1. Nb₈TaTi₂ in C2/m: DFT-r2SCAN reflectivity at 450 nm 52 %, reflectivity at 550 nm 52 %, reflectivity at 633 nm 58 %, reflectivity at 650 nm 61 %
2. PtRu₅ in P6̄2m: DFT-r2SCAN reflectivity at 450 nm 71 %, reflectivity at 550 nm 71 %, reflectivity at 633 nm 72 %, reflectivity at 650 nm 72 %
3. MnRh3In2 in P-3m1: DFT-r2SCAN reflectivity at 450 nm 46 %, reflectivity at 550 nm 50 %, reflectivity at 633 nm 52 %, reflectivity at 650 nm 52 %
4. Sn₅Nb₆Sc in R3̄m: DFT-r2SCAN reflectivity at 450 nm 48 %, reflectivity at 550 nm 49 %, reflectivity at 633 nm 51 %, reflectivity at 650 nm 52 %